Calculated properties

1. amorphous InGaZnO4 (a-InGaZnO4), O atom (neighbours Ga at 1.83 Å (which has 4 O), In at 2.07 Å (6 O), In at 2.13 Å (6 O)), defect-free quenched model 8 in its rearranged, lower-energy state, convolved with a 1 eV broadening function, energy axis calibrated on the observed ZnO peak: r²SCAN with half a core hole (remark: such values missed their lab check; a learned potential made the glass) onset energy of the oxygen K-edge NEXAFS spectrum at the 0.25 Mb level 531.59 eV, O K-edge XAS intensity-weighted average energy (IWAE, 528–548 eV) 538.92 eV, X-ray absorption peak energy E_p (O K edge, 1st of 3 peaks) 535.1 eV, E_peak (O K-edge XAS, 2nd of 3 peaks) 538.7 eV, E_peak (O K-edge absorption, peak 3 of 3) 543.0 eV